First-principles data

| formula | space group | method | net magnetic moment μ [μ_B/atom] |
|---|---|---|---|
| CsLaHf2S6 | P-31m | DFT-r2SCAN | 0.0 |
| CaCuTeF | P4/nmm | DFT-r2SCAN | 0.0 |
| cubic SnSrO₃ | - | r²SCANh | 0.0 |
| BiAgEu | #194 | DFT-r2SCAN | 2.3 |